Simulation summary

Formula & Case & Functional & Remark & Result \\
\hline
elementary step SiCl$_{3}$N(C(CH$_{3}$)(NCH$_{3}$))(CH$_{3}$)* → SiCl$_{3}$* + Me-amd* on the silicon-terminated (111) surface of NiSi$_{2}$ & Me-amd: N,N'-dimethylacetamidinate & rev-vdW-DF2 & not checked against measurements; a lower, chelated state may have been missed & reaction energy relative to isolated adsorbed species, without coadsorbate interactions -1.15 eV \\
amorphous In-Ga-Zn oxide (In:Ga:Zn = 2:1:1) & Ga atom (bonded to 4 O at 1.83 to 1.87 Å), defect-free, quenched sample 7 & HSE06 on r²SCAN geometries & such values missed their lab check; a learned potential made the glass; the sign means little, as η is near 1 & gallium-71 quadrupolar coupling C_Q 7.6 MHz \\
F-terminated Si(111) with one F per top-layer Si atom & etch step (*Si)3Si• + CF3I(g) → (*Si)3SiI + CF3(g) (the dangling bond taking I from CF3I), 1.15 nm^2 surface supercell & HSE06-D3(BJ)//r²SCAN+rVV10 & this method missed its lab check on barriers; no saddle was found; semilocal DFT tends to lower or remove radicals' barriers; the barrier from the intact adsorbed state is unknown & overall barrier including desorption (largest rise from any state to a later one) 0.12 eV \\
gaseous BCl3(SMe2) & name: trichloro(dimethyl sulfide)boron & ωB97M-V without VV10//ωB97X-D3(BJ) & - & permanent dipole moment 6.17 D \\